Q: What does HSE06+BSE give for MgLu2O4 (Fd-3m)?
A: The refractive index at 589 nm with excitons is 1.940.

Task: estimate the DFT (r2SCAN) result for Cd$_4$MgS$_5$ (#119).
Answer: volume 24.8 Å³ per atom

Task: estimate the DD-RSH-CAM result for γ-cesium lead iodide.
Answer: calculated smallest direct gap 3.871 eV

Task: estimate the DFT (r2SCAN) result for orthorhombic LaGaO3 (Pnma) (+1.2% shear strain between [100] and [010]).
Answer: energy relative to the unstrained cell 0.521 meV/atom and shear stress 1.171 GPa

Task: estimate the hybrid DFT (HSE06) result for Al$_2$Cd$_2$O$_5$ (#46).
Answer: calculated smallest direct gap 2.530 eV and hole mass (harmonic mean over directions) 1.970 m_e

Task: estimate the PET-OMat-S (machine-learned potential) result for Al$_2$Ga$_3$BN$_6$ (#156).
Answer: lowest optical phonon at the zone centre (negative if imaginary) 82.79 cm⁻¹

Task: estimate the r2SCAN+D3(BJ)-ATM result for BiK$_2$CsF$_6$ (#146).
Answer: static dielectric constant 6.5

Q: What does HISS give for VMoN (P4/nmm)?
A: The volume is 10.7 Å³ per atom.